{"compound": "In5AlAs6", "space_group": "P3m1", "system": "-2.25% biaxial strain in the (0001) plane", "method": "PET-MAD-S 1.6+D3(BJ) (machine-learned potential)", "atomic volume [Å³/atom]": 26.2}
{"compound": "AlGa3P4", "space_group": "No. 156", "system": "-1% uniaxial strain along [0001]", "method": "GFN1-xTB (tight binding)", "atomic volume [Å³/atom]": 22.1}